DFT results

| Formula | Case | Method | Remark | Surface stress along the cell's 5.11 Å edge (positive if tensile) [N/m] | Surface stress perpendicular to the cell's 5.11 Å edge (positive if tensile) [N/m] | Magnitude of the shear surface stress along the cell's 5.11 Å edge [N/m] |
|---|---|---|---|---|---|---|
| a free-standing (011) film of 8 cation layers cut from monoclinic (P21/c) Hf0.5Zr0.5O2 | Hf and Zr in alternate planes, with 3 × (O replaced by NH) on each face per 38 Å² cell | r2SCAN+rVV10 | not checked against measurements | -2.49 | 2.07 | 0.65 |